Simulation summary

Within r2SCAN-D4//ωB97X-D3(BJ), the vapor-phase conversion of SnCl4 and SiH(CH3)3 into SnHCl3 and SiCl(CH3)3 by exchange of ligands (remark: not checked against measurements) is found to have a ΔH‡(298 K) relative to separated reactants on the singlet surface of 97.8 kJ/mol. Within r2SCAN-D4//ωB97X-D3(BJ), gas-phase abstraction from Nb(CH3)3Cl2 by atomic chlorine to form Nb(CH2)(CH3)2Cl2 and HCl (remark: the same calculation in ωB97M-V missed its lab check on activation energies; the saddle lies below the separated products) is found to have a H(TS) − H(separated reactants) at 298 K on the doublet (S = 1/2) surface of -51.1 kJ/mol. the vapor-phase conversion of GeH2Cl2 and SiH4 into GeH3Cl and SiH3Cl by exchange of ligands was studied in CCSD(T)//ωB97X-D3(BJ) (remark: not checked against measurements; its basis overbinds saddles with such heavy atoms, so the barrier is probably too low), where its ΔH‡(298 K) relative to separated reactants on the singlet surface equals 168.6 kJ/mol. the gas-phase protolysis TaHCp2Cl2 + HCl → TaCp2Cl3 + H2 was studied in r2SCAN-D4//ωB97X-D3(BJ) (remark: the same calculation in ωB97M-V missed its lab check on activation energies), where its ΔH‡(298 K) relative to separated reactants on the singlet surface equals 73.2 kJ/mol. Within PBE0-D3(BJ)//ωB97X-D3(BJ), the gas-phase conversion of SiCl2F2 to SiClF3 via protonolysis by HF with release of HCl (remark: the same calculation in ωB97M-V missed its lab check on activation energies) is found to have a ΔH‡(298 K) relative to separated reactants on the singlet surface of 98.2 kJ/mol. the vapor-phase conversion of Mo(CH3)F5 and Al(CH3)3 into Mo(CH3)2F4 and Al(CH3)2F by exchange of ligands was studied in PW6B95-D3(BJ)//ωB97X-D3(BJ) (ωB97X-V for some structures) (remark: not checked against measurements), where its ΔH‡(298 K) relative to separated reactants on the singlet surface equals -49.0 kJ/mol. Within ωB97M-V//ωB97X-D3(BJ), the abstraction Rh(EtCp)(CO)2(g) + OH(g) → Rh(cyclo[C(CH2CH2)CHCHCHCH])(CO)2(g) + H2O(g) (remark: this method missed its lab check on activation energies) is found to have a H(TS) − H(separated reactants) at 298 K on the doublet (S = 1/2) surface of -7.0 kJ/mol. the gas-phase conversion of NbH2Cl3 to NbH3Cl2 via protonolysis by H2 with release of HCl was studied in ωB97M-V//ωB97X-D3(BJ) (remark: this method missed its lab check on activation energies), where its ΔH‡(298 K) relative to separated reactants on the singlet surface equals 116.0 kJ/mol. Within CCSD(T)//ωB97X-D3(BJ), gas-phase HF activation by Ru(CO)4 through oxidative addition to yield RuHF(CO)4 (remark: the same calculation in ωB97M-V missed its lab check on activation energies; its basis overbinds saddles with such heavy atoms, so the barrier is probably too low) is found to have a ΔH‡(298 K) relative to separated reactants on the singlet surface of 74.3 kJ/mol. the gas-phase conversion of Mo(OH)2Cl3 to Mo(OH)3Cl2 via protonolysis by H2O with release of HCl was studied in r2SCAN-D4//ωB97X-D3(BJ) (remark: the same calculation in ωB97M-V missed its lab check on activation energies; the saddle lies below the separated products), where its H(TS) − H(separated reactants) at 298 K on the doublet (S = 1/2) surface equals -4.4 kJ/mol. Within PW6B95-D3(BJ)//ωB97X-D3(BJ), the gas-phase protolysis Pt(CH3)2(cod) + (CH3)2NNH2 → Pt(CH3N(CH3)NH)(CH3)(cod) + CH4 (cod: 1,5-cyclooctadiene) (remark: the same calculation in ωB97M-V missed its lab check on activation energies) is found to have a ΔH‡(298 K) relative to separated reactants on the singlet surface of 139.2 kJ/mol. the gas-phase insertion reaction of SiHCl with SiCl(CH3)3 giving CH3Si(CH3)2SiHCl2 was studied in CCSD(T)//ωB97X-D3(BJ) (remark: the same calculation in ωB97M-V missed its lab check on activation energies), where its ΔH‡(298 K) relative to separated reactants on the singlet surface equals 23.1 kJ/mol. the gas-phase conversion of SiBr4 to PH2SiBr3 via protonolysis by PH3 with release of HBr was studied in CCSD(T)//ωB97X-D3(BJ) (remark: the same calculation in ωB97M-V missed its lab check on activation energies; its basis overbinds saddles with such heavy atoms, so the barrier is probably too low), where its ΔH‡(298 K) relative to separated reactants on the singlet surface equals 154.3 kJ/mol. the gas-phase conversion of MoClF5 to MoCl2F4 via protonolysis by HCl with release of HF was studied in PW6B95-D3(BJ)//ωB97X-D3(BJ) (remark: the same calculation in ωB97M-V missed its lab check on activation energies), where its ΔH‡(298 K) relative to separated reactants on the singlet surface equals 85.8 kJ/mol. the gas-phase protolysis Al(CH3CH(CH3)O)(CH3)2 + CH3C(O)OH → Al(CH3CH(CH3)O)(CH3C(O)O)(CH3) + CH4 was studied in r2SCAN-D4//ωB97X-D3(BJ) (remark: the same calculation in ωB97M-V missed its lab check on activation energies), where its ΔH‡(298 K) relative to separated reactants on the singlet surface equals -93.3 kJ/mol. Within PW6B95-D3(BJ)//ωB97X-D3(BJ), the protonolysis channel of the gas-phase MoI4 + (CH3)3CNH2 reaction leading to Mo((CH3)3CNH)I3 + HI (remark: the same calculation in ωB97M-V missed its lab check on activation energies) is found to have a ΔH‡(298 K) relative to separated reactants on the triplet surface of 45.9 kJ/mol.